Simulation summary

Ca(N₃)₂ (Fddd) | derived from diffusion Monte Carlo on cohesion (with LDA's fixed nodes) and from the RPA on formation and cohesion (on r2SCAN's orbitals) | cohesive energy missed by the RPA 0.12 eV per atom